With r2SCAN meta-GGA, we obtain for a neutral O interstitial in ZrN (space group P63/mmc) (36-atom cell, Zr-rich) (remark: doubtful: it includes the strain energy of another functional's geometry) a formation energy of -0.64 eV.